At the HSE level, the (S_Si + Se_Si) complex in Si (charge +1, spin 1/2, about C3v symmetry, nucleus: Se with 3 Si at 2.41 Å, part of the defect, 4.19 Å from the atom with the most spin) (remark: probably depends on the cell's size; sensitive to the k-mesh; the isotropic part lacks core polarization; in a test radical the isotropic part was over 25% off the all-electron value) shows a principal ⁷⁷Se hyperfine value (smallest in size) of 520 MHz, a principal ⁷⁷Se hyperfine value (middle in size) of 520 MHz and a principal ⁷⁷Se hyperfine value (largest in size) of 538 MHz.